Simulation summary

- β-Si3N4 [P63/m], C on N's site next to a vacancy of N, on the N site with 3 Si neighbours at a mean 1.73 Å and the N site with 3 Si neighbours at a mean 1.74 Å, net spin 0 μB at charge +2 and 1 μB at charge +1, in a metastable form at charge +1: DFT-r2SCAN (remark: one charge is never the lowest (negative U); such barriers missed their lab check, and real ones can be far lower) Marcus capture barrier (electron capture at charge +2) 0.94 eV, classical capture barrier from the configuration-coordinate curves (hole capture at charge +1) 0.15 eV, Marcus capture barrier (hole capture at charge +1) 0.15 eV
- zinc-blende GaP [F-43m], interstitial H, net spin 0 μB at charge +1 and 1 μB at charge 0, in a metastable form at charge +1: HISS (remark: one charge is never the lowest (negative U); such barriers missed their lab check, and real ones can be far lower) Marcus capture barrier (electron capture at charge +1) 0.26 eV, classical capture barrier from the configuration-coordinate curves (hole capture at charge 0) 1.28 eV, Marcus capture barrier (hole capture at charge 0) 0.54 eV
- tetragonal SrTiO₃ [I4/mcm, #140], Mg-for-Ti substitution (Mg_Ti), N↑ − N↓ equivalent to 1 μB at q = -1 and 0 μB at q = -2: DD-r2SCAN (remark: one charge is never the lowest (negative U); depends on the cell's size; may include a distortion of the host itself; from an extrapolated curve; such barriers missed their lab check, and real ones can be far lower) Marcus capture barrier (electron capture at charge -1) 0.86 eV, classical capture barrier from the configuration-coordinate curves (hole capture at charge -2) 0.09 eV, Marcus capture barrier (hole capture at charge -2) 0.10 eV
- α-Al₂O₃, Ni interstitial defect (Niᵢ), N↑ − N↓ equivalent to 1 μB at q = +3 and 2 μB at q = +2: HISS (remark: the carrier changes its orbital on the way; such barriers missed their lab check, and real ones can be far lower) Marcus capture barrier (hole capture at charge +2) 0.07 eV
- cubic In₂O₃, Au-for-In substitution (Au_In), In site type: 6 × O at mean 2.18 Å, spin polarization 0 μB at q = +2 and 1 μB at q = +1: HISS (remark: one charge is never the lowest (negative U); the carrier changes its orbital on the way; such barriers missed their lab check, and real ones can be far lower) Marcus capture barrier (electron capture at charge +2) 0.01 eV
- diamond cubic Si, substitutional Cd (Cd_Si), N↑ − N↓ equivalent to 2 μB at q = 0 and 1 μB at q = -1: HISS (remark: the spin is unsure; such barriers missed their lab check, and real ones can be far lower) Marcus capture barrier (electron capture at charge 0) 0.64 eV, Marcus capture barrier (hole capture at charge -1) 0.34 eV
- cubic Y2O3 [Ia-3], Si on Y's site, on the Y site with 6 O neighbours at a mean 2.28 Å, net spin 0 μB at charge +1 and 1 μB at charge 0: HISS (remark: one charge is never the lowest (negative U); the carrier changes its orbital on the way; such barriers missed their lab check, and real ones can be far lower) Marcus capture barrier (electron capture at charge +1) 0.03 eV
- rutile TiO₂, Os-for-Ti substitution (Os_Ti), N↑ − N↓ equivalent to 1 μB at q = +3 and 2 μB at q = +2: HISS (remark: depends on the cell's size; such barriers missed their lab check, and real ones can be far lower) Marcus capture barrier (electron capture at charge +3) 1.16 eV
- β-Ga2O3 [C2/m], F on O's site next to a vacancy of Ga, on the Ga site with 4 O neighbours at a mean 1.84 Å and the O site with 3 Ga neighbours at a mean 1.91 Å, net spin 3 μB at charge +1 and 2 μB at charge 0, in a metastable form at charge +1: HISS (remark: the carrier changes its orbital on the way; such barriers missed their lab check, and real ones can be far lower) Marcus capture barrier (electron capture at charge +1) 1.31 eV
- baddeleyite-type HfO₂, H–vacancy complex (Hᵢ–V_O), 4-fold Hf-coordinated O site, mean distance 2.20 Å, total magnetic moment 1 μB for q = 0 and 0 μB for q = -1, metastable configuration for q = 0: DFT-r2SCAN (remark: one charge is never the lowest (negative U); one vibration describes it poorly; the host also self-traps holes; from an extrapolated curve; such barriers missed their lab check, and real ones can be far lower) Marcus capture barrier (hole capture at charge -1) 1.61 eV
- HfZrO₄ [Pc, #7], H–W complex (Hᵢ–W_Hf), M_tot = 2 μ_B at q = -1, M_tot = 1 μ_B at q = -2, metastable state at q = -1: DD-r2SCAN (remark: such barriers missed their lab check, and real ones can be far lower) Marcus capture barrier (electron capture at charge -1) 0.00 eV
- 4H-SiC, C–P complex (Cᵢ–P_C), hexagonal C site, spin moment 0 μB in charge state +1 and 1 μB in charge state 0: DFT-HSE06 (remark: may be a broken-symmetry spin state; it has rearranged away from the named sites; other motions may carry the capture; such barriers missed their lab check, and real ones can be far lower) Marcus capture barrier (electron capture at charge +1) 0.00 eV
- zinc blende InP, As-for-In substitution (As_In), N↑ − N↓ equivalent to 1 μB at q = +1 and 0 μB at q = 0: DD-r2SCAN (remark: such barriers missed their lab check, and real ones can be far lower) Marcus capture barrier (electron capture at charge +1) 0.19 eV, classical capture barrier from the configuration-coordinate curves (hole capture at charge 0) 0.98 eV, Marcus capture barrier (hole capture at charge 0) 0.72 eV
- InGaZnO₄ [P2/m, #10], O–W complex (Oᵢ–W_In), with an ordered cation distribution, In sublattice site surrounded by 6 O at 2.19 Å on average, net spin moment 0 μB when the charge is +3 and 1 μB when it is +2, in a metastable geometry when it is +2: DD-r2SCAN (remark: one charge is never the lowest (negative U); such barriers missed their lab check, and real ones can be far lower) Marcus capture barrier (electron capture at charge +3) 0.05 eV, classical capture barrier from the configuration-coordinate curves (hole capture at charge +2) 0.87 eV, Marcus capture barrier (hole capture at charge +2) 0.60 eV
- diamond (C), H–Mg complex (Hᵢ–Mg_C), N↑ − N↓ equivalent to 2 μB at q = +1 and 1 μB at q = 0: DD-r2SCAN (remark: such barriers missed their lab check, and real ones can be far lower) Marcus capture barrier (hole capture at charge 0) 1.69 eV
- wurtzite AlN [P63mc], C on N's site next to a vacancy of Al, net spin 1 μB at charge -1 and 0 μB at charge -2: DD-r2SCAN (remark: one charge is never the lowest (negative U); a lower electronic state was found; the carrier changes its orbital on the way; such barriers missed their lab check, and real ones can be far lower) Marcus capture barrier (hole capture at charge -2) 1.66 eV